Simulation summary

Within r2SCAN+U, BaNiF5 (space group P42/mmc, No. 131) is found to have a mass per unit volume of 3.90 g/cc and a decomposition energy (negative if stable) of 73 meV atom⁻¹. Ta2Ni3Si Laves phase was studied in r²SCAN, where its mass per unit volume equals 12.21 g/cc, its decomposition energy (negative if stable) equals 12 meV atom⁻¹, its cohesive energy of the solid equals 6.26 eV/atom and its N(E_F) equals 0.58 per eV per atom. Within r²SCAN, Sc3ZrSi8 (space group Pmm2, No. 25) is found to have a mass per unit volume of 3.71 g/cc, a decomposition energy (negative if stable) of 49 meV atom⁻¹, a cohesive energy of the solid of 5.14 eV/atom and a N(E_F) of 0.30 per eV per atom. CuPtF6 (space group I4/m, No. 87) was studied in r²SCAN, where its mass per unit volume equals 5.52 g/cc, its decomposition energy (negative if stable) equals 44 meV atom⁻¹ and its cohesive energy of the solid equals 3.47 eV/atom. KCuSe (space group P-6m2, No. 187) was studied in r²SCAN, where its mass per unit volume equals 4.17 g/cc and its decomposition energy (negative if stable) equals 12 meV atom⁻¹. AuCdSn (space group P-3m1) was studied in r²SCAN, where its mass per unit volume equals 9.32 g/cc, its cohesive energy of the solid equals 2.71 eV/atom and its N(E_F) equals 0.377 per eV per atom. Ca2CdSb2 (space group Cmc21, No. 36) was studied in r²SCAN, where its mass per unit volume equals 4.83 g/cc, its decomposition energy (negative if stable) equals -40 meV atom⁻¹ and its cohesive energy of the solid equals 3.03 eV/atom. Within r2SCAN+D4, P2ICl7 (space group Cm) is found to have a mass per unit volume of 2.22 g/cc and a decomposition energy (negative if stable) of 86 meV atom⁻¹. TlNb2MoF6 (space group R-3m, No. 166) was studied in r2SCAN+U, where its mass per unit volume equals 6.29 g/cc, its decomposition energy (negative if stable) equals 583 meV atom⁻¹ and its N(E_F) equals 0.28 per eV per atom. Within r²SCAN, LiY2Ge (space group Fm-3m, No. 225) is found to have a mass per unit volume of 4.78 g/cc, a cohesive energy of the solid of 3.89 eV/atom and a N(E_F) of 0.60 per eV per atom. RbNaTiO3 (space group Cmcm, No. 63) was studied in r2SCAN+rVV10, where its mass per unit volume equals 3.86 g/cc, its decomposition energy (negative if stable) equals -20 meV atom⁻¹ and its cohesive energy of the solid equals 5.28 eV/atom. Within r2SCAN+U, BeMnSiO4 (space group I-4, No. 82) is found to have a mass per unit volume of 3.39 g/cc and a decomposition energy (negative if stable) of 58 meV atom⁻¹.